Calculated properties

At the r²SCAN level, Y2GaSi3 (Imm2, no. 44) shows an average Bader volume per Y atom of 16.1 Å^3, an average Bader volume per Ga atom of 20.7 Å^3 and an average Bader volume per Si atom of 21.4 Å^3.
At the r²SCAN level, CaBi4O9 (P2/c, no. 13) shows an average Bader volume per Ca atom of 11.8 Å^3, an average Bader volume per Bi atom of 16.1 Å^3 and an average Bader volume per O atom of 14.4 Å^3.
At the r²SCAN level, Cs2PaW3O12 (R-3m, no. 166) shows an average Bader volume per Cs atom of 37.7 Å^3, an average Bader volume per Pa atom of 15.9 Å^3, an average Bader volume per W atom of 8.8 Å^3 and an average Bader volume per O atom of 14.9 Å^3.
According to r²SCAN, ScSe (P63/mmc, no. 194) has an average Bader volume per Sc atom of 11.5 Å^3 and an average Bader volume per Se atom of 29.2 Å^3.
At the r²SCAN level, Ba2PdO2F2 (I4/mmm, no. 139) shows an average Bader volume per Ba atom of 22.8 Å^3, an average Bader volume per Pd atom of 19.8 Å^3, an average Bader volume per O atom of 12.6 Å^3 and an average Bader volume per F atom of 15.3 Å^3.
According to r2SCAN+rVV10, Ag2AuSbTe4 (P2/m) has an average Bader volume per Ag atom of 20.5 Å^3, an average Bader volume per Au atom of 24.1 Å^3, an average Bader volume per Sb atom of 24.9 Å^3 and an average Bader volume per Te atom of 30.1 Å^3.
According to r²SCAN, ScVRu2 (P4/mmm) has an average Bader volume per Sc atom of 9.1 Å^3, an average Bader volume per V atom of 10.4 Å^3 and an average Bader volume per Ru atom of 19.6 Å^3.
At the r2SCAN+rVV10 level, K2ZrTeSe2 (Cmcm) shows an average Bader volume per K atom of 23.3 Å^3, an average Bader volume per Zr atom of 15.3 Å^3, an average Bader volume per Te atom of 59.3 Å^3 and an average Bader volume per Se atom of 39.0 Å^3.
At the r²SCAN level, Zr4Ir (I4/m, no. 87) shows an average Bader volume per Zr atom of 19.2 Å^3 and an average Bader volume per Ir atom of 27.2 Å^3.
According to r²SCAN, Ag2CuPSe4 (I-4, no. 82) has an average Bader volume per Ag atom of 23.0 Å^3, an average Bader volume per Cu atom of 15.1 Å^3, an average Bader volume per P atom of 15.9 Å^3 and an average Bader volume per Se atom of 27.4 Å^3.
At the r²SCAN level, Rb3Tl3PtO8 (R-3m) shows an average Bader volume per Rb atom of 23.4 Å^3, an average Bader volume per Tl atom of 17.4 Å^3, an average Bader volume per Pt atom of 12.9 Å^3 and an average Bader volume per O atom of 14.0 Å^3.
According to r²SCAN, Sr2Ir3Zn9 (C2/c) has an average Bader volume per Sr atom of 17.6 Å^3, an average Bader volume per Ir atom of 24.4 Å^3 and an average Bader volume per Zn atom of 15.4 Å^3.